DFT results

According to ωB97M-V//PBE0-D3(BJ), the gas-phase reaction InMe2(dmp) + NH3 → InMe(NH2)(dmp) + CH4 (dmp: 3-dimethylaminopropyl) (remark: not checked against measurements; the barrier from the reactants' complex may be much higher) has an activation enthalpy at 298 K (one step, from separated reactants) of 98.8 kJ/mol, a Gibbs energy of activation at 298 K and 1 bar (one step, from separated reactants) of 143 kJ/mol, a Gibbs energy of activation at 500 K and 1 bar (one step, from separated reactants) of 175 kJ/mol and a Gibbs energy of activation at 700 K and 1 bar (one step, from separated reactants) of 205 kJ/mol.
According to ωB97M(2)//PBE0-D3(BJ), the gas-phase reaction ZrCl3(NiPr2) → ZrHCl3 + iPrN=CMe2 (remark: not checked against measurements; the saddle lies below the separated products) has an activation enthalpy at 298 K (one step) of 171.2 kJ/mol.
At the ωB97M-V//PBE0-D3(BJ) level, the gas-phase reaction Zn(vinyl)Cl → ZnHCl + C2H2 (remark: not checked against measurements) shows an activation enthalpy at 298 K (one step) of 255.6 kJ/mol, a Gibbs energy of activation at 298 K and 1 bar (one step) of 256 kJ/mol, a Gibbs energy of activation at 500 K and 1 bar (one step) of 255 kJ/mol and a Gibbs energy of activation at 700 K and 1 bar (one step) of 254 kJ/mol.
According to r2SCAN-D4//PBE0-D3(BJ), the gas-phase reaction W(OMe)5 → WH(OMe)4 + HCHO (remark: not checked against measurements; the saddle lies below the separated products; the functionals disagree widely) has an activation enthalpy at 298 K (one step) of 146.8 kJ/mol.
At the CCSD(T)//ωB97X-D3(BJ) level, the gas-phase abstraction In(CH3)3 + OH → In(CH2)(CH3)2 + H2O (remark: the same calculation in ωB97M-V missed its lab check on activation energies; its basis overbinds saddles with such heavy atoms, so the barrier is probably too low) shows an activation enthalpy at 298 K (from separated reactants, doublet path) of -61.0 kJ/mol.
According to PBE0-D3(BJ), the gas-phase reaction PtMe2(cod) + HF → PtMeF(cod) + CH4 (cod: 1,5-cyclooctadiene) (remark: not checked against measurements; the barrier from the reactants' complex may be much higher) has an activation enthalpy at 298 K (one step, from separated reactants) of 76.1 kJ/mol and an activation entropy at 298 K and 1 bar (one step, from separated reactants) of -144 J/(mol K).
According to r2SCAN-D4//ωB97M-V, the gas-phase reaction BH2(nPr) → BH3 + propene (remark: the same calculation in ωB97M-V missed its lab check; the saddle lies below the separated products) has an activation enthalpy at 298 K (one step) of 66.0 kJ/mol.
At the ωB97M-V//PBE0-D3(BJ) level, the gas-phase reaction MnCp2 + HF → MnCpF + CpH (remark: not checked against measurements; a ground state's spin is unsure; the reactants first form a complex; the barrier from the reactants' complex may be much higher) shows an activation enthalpy at 298 K (one step, from separated reactants) of -4.7 kJ/mol, a Gibbs energy of activation at 298 K and 1 bar (one step, from separated reactants) of 41 kJ/mol, a Gibbs energy of activation at 500 K and 1 bar (one step, from separated reactants) of 72 kJ/mol and a Gibbs energy of activation at 700 K and 1 bar (one step, from separated reactants) of 104 kJ/mol.
According to PBE0-D3(BJ)//ωB97X-D3(BJ), the addition reaction MoOF4 + HCl → Mo(OH)ClF4 in the gas phase (remark: not checked against measurements) has an activation enthalpy at 298 K (from separated reactants, singlet path) of 96.8 kJ/mol.
At the CCSD(T)//PBE0-D3(BJ) level, the gas-phase reaction SiMe3(NEt2) → SiHMe3 + EtN=CHMe (remark: not checked against measurements) shows an activation enthalpy at 298 K (one step) of 335.1 kJ/mol.
At the r2SCAN-D4//PBE0-D3(BJ) level, the gas-phase reaction Si(NHEt)(OMe)3 → SiH(OMe)3 + HN=CHMe (remark: not checked against measurements) shows an activation enthalpy at 298 K (one step) of 296.7 kJ/mol.
At the CCSD(T)//PBE0-D3(BJ) level, the gas-phase reaction Zr(NiPr2)(OMe)3 → Zr(NHiPr)(OMe)3 + propene (remark: not checked against measurements) shows an activation enthalpy at 298 K (one step) of 272.7 kJ/mol.